Calculated properties

Q: What does DFT-r2SCAN give for the oxygen vacancy near the interface between nitrided SiO2 and the polar faces of 4H-SiC (5.4 Å inside amorphous SiO2 from interface 2 between nitrided SiO2 and the (000-1) C face of 4H-SiC, 2-fold Si-coordinated site) (remark: one site in one model; a metastable level in HSE06; a lower state of another sort isn't counted; the same calculation in HSE06 missed its lab check)?
A: The +1/0 CTL referenced to the 4H-SiC VBM is 0.02 eV.